[harmonic transition-state theory on rev-vdW-DF2] reaction Rh(acac)(cod)* + O* → Rh(cyclo[CH2CH2CHCHCH2CHCHCH])(acac)* + OH* on Rh(211), acac: acetylacetonate, cod: 1,5-cyclooctadiene (remark: this method missed its lab check on barriers; an adsorbate's ring lies on the surface, and has nearly left its metal; the barrier may be far too high, as the path may not begin at the reactant's lowest pose): 300 °C reverse rate constant per site at unit coverages, log10(k/s⁻¹) = -8.3